{"formula": "Mg2AgAu", "sg": "P4/mmm", "xc": "TPSS", "remark": "doubtful: the cell and its end members may not have kept one structure", "energy relative to the composition-weighted average of MgAg and MgAu in their Pm-3m forms [meV/atom]": -5.359}